According to r²SCAN, Ca3Sr11 (#71) has a net moment of 0.00 μB/atom.
At the r²SCAN level, Pt4Pd3Co (#139) shows a net moment of 0.60 μB/atom.
According to r²SCAN, Cu5Co (#12) has a net moment of 0.00 μB/atom.
At the r²SCAN level, AmAg5Ba2S6 (#12) shows a net moment of 0.43 μB/atom.